Simulation summary

one N2 molecule on free-standing graphene with a six-atom hole (one ring) was studied in RPBE-D3(0) on r2SCAN+rVV10 geometries (remark: r2SCAN+rVV10 missed its lab check on the few such cases measured; the molecule can also react with the sheet), where its adsorption energy (in its physisorption well, negative if bound) equals -0.112 eV.